Simulation summary

DFT (r2SCAN) predicts that an In atom (bonded to 6 O; 2.91 Å from the defect) at interstitial H (charge -1; as a hydroxyl; nearest metals Ga at 2.5 Å, In at 2.7 Å, In at 2.9 Å, In at 2.9 Å and Zn at 3.0 Å) in amorphous InGaZnO4 (remark: not checked against measurements; a learned potential made the glass; it may ionize in a larger cell; metals trap two of the electrons, and in HSE06 such forms are almost never as stable as charge +1; includes a lasting rearrangement of the glass; without the cell's charged background, about 0.2 eV higher per unit of positive charge; with the core hole its sign may differ) has an initial-state ΔBE(In 1s) vs. the In mean in the defect-free film of 0.03 eV and a defect-induced initial-state shift in the In 1s binding energy of the same atom of 0.06 eV.